Calculated properties

C13H14ClN3O3 in P-1 by r2SCAN+rVV10 => E_form -0.26 eV/atom
monoclinic K2Cr3S6 in C2/m by r2SCAN meta-GGA => E_form -1.16 eV/atom
rhombohedral RaSn(BO3)2 in R-3 by r2SCAN meta-GGA => E_form -2.58 eV/atom
rhombohedral TiHTeI in R3m by r2SCAN+rVV10 => E_form -0.67 eV/atom
monoclinic BaNiNpO6 in C2 by r2SCAN+U => E_form -2.26 eV/atom
AsS5Cl in P1 by r2SCAN+rVV10 => E_form -0.18 eV/atom
NASICON-type TlTi2(PO4)3 by r2SCAN meta-GGA => E_form -2.66 eV/atom
trigonal LiPdCd in P3m1 by r2SCAN meta-GGA => E_form -0.42 eV/atom
La2W2Si2C in C2/m by r2SCAN meta-GGA => E_form -0.50 eV/atom
orthorhombic Fe(N2H4)(PO4) in Pccn by r2SCAN meta-GGA => E_form -1.17 eV/atom
triclinic C6H3KN8O9 in P-1 by r2SCAN+rVV10 => E_form -0.23 eV/atom
TaCoRh2 in P4/mmm by r2SCAN meta-GGA => E_form -0.46 eV/atom
tetragonal Eu2ClF3 in P-4m2 by r2SCAN meta-GGA => E_form -3.63 eV/atom
Ti5In2Ga in I4/mmm by r2SCAN meta-GGA => E_form -0.29 eV/atom
orthorhombic MnRu4Al3 in Pmmm by r2SCAN meta-GGA => E_form -0.58 eV/atom
rhombohedral Ag6Zn in R-3m by r2SCAN meta-GGA => E_form 0.02 eV/atom